compound; space group; system; theory; remark; RPBE energy barrier for H₂O dissociation from the molecularly adsorbed state [eV]; ETS for H₂O dissociation in RPBE [eV]
Fe₆AlB₆ (iron aluminum boride); No. 65; (0 1 0)-oriented surface; RPBE; on (010), nearest to Al; 0.31; -0.01